Simulation summary

DD-PBE0 on HSE06 geometries run on α-Al2O3 (space group R-3c), N on O's site, charge 0, spin 1/2, about C2 symmetry, nucleus: Al with 6 O at 1.85 to 2.02 Å, 4.69 Å from the atom with the most spin, mean of 2 alike (remark: the isotropic part lacks core polarization) finished: isotropic component of the aluminum-27 hyperfine interaction = 2.72 MHz, ²⁷Al dipolar hyperfine coupling b (A∥ = a_iso + 2b) = 0.70 MHz
DFT-HSE06 run on wurtzite AlN (space group #186), substitutional P impurity at the Al site (PAl), charge -3, spin 1/2, about C1 symmetry, nucleus: Al with 4 N at 1.85 to 1.90 Å, 5.64 Å from the atom with the most spin (remark: this charge is never the stable one; rough, as it's sensitive to the k-mesh; the isotropic part lacks core polarization) finished: isotropic component of the aluminum-27 hyperfine interaction = 9.46 MHz, ²⁷Al dipolar hyperfine coupling b (A∥ = a_iso + 2b) = 0.27 MHz